DFT results

Calculations on Ti2SnSiO8 [Pmmm] with rigid-ion Morse (force field) yield a lowest optical phonon at the zone centre (negative if imaginary) of -189.2 cm⁻¹.

With DFT-PBEsol, we obtain for Zr2SrBaO6 [#123] a formation energy of -3.4 eV/atom.

Calculations on NiCoO2 [#166] (-3.6% isotropic strain within the (0001) plane) with DFT-PBE yield a volume of 9 Å³/atom.

Calculations on PrLaCl6 [#174] (+2.4% isotropic strain within the (0001) plane) with PET-OMat-S (machine-learned potential) yield a volume of 28 Å³/atom.